Calculated properties

compound  symmetry  system  method  remark  result
C<sub>6</sub>H<sub>16</sub>O<sub>4</sub>P<sub>2</sub>  P-1, triclinic  -  DFT-LDA  doubtful: it includes the strain energy of another functional's geometry  ΔH<sub>f</sub> -0.5 eV/atom
C<sub>5</sub>FeO<sub>5</sub>  C2/c, monoclinic  under 8 GPa  DFT-LDA  -  electron effective mass m* 4.34 m₀
NbTaSr<sub>4</sub>O<sub>9</sub>  P3c1, trigonal  -  PET-OMat-S (machine-learned potential)  -  bulk modulus K 95 GPa
FePd6Ir  P4/mmm  -  OFR2  -  D(E) averaged from about 0.2 eV below to about 0.2 eV above E<sub>F</sub> 1.229 states/eV per atom; spin polarisation near the Fermi level -5.39 %; largest atomic spin magnetic moment 3.292 μB